r²SCANh gives Sr$_2$MoWO$_8$ (I-4, #82) (remark: doubtful: it includes the strain energy of another functional's geometry) a ΔE$_{mix}$ vs. I41/a SrWO$_4$ and I41/a SrMoO$_4$ of 0.150 meV per atom.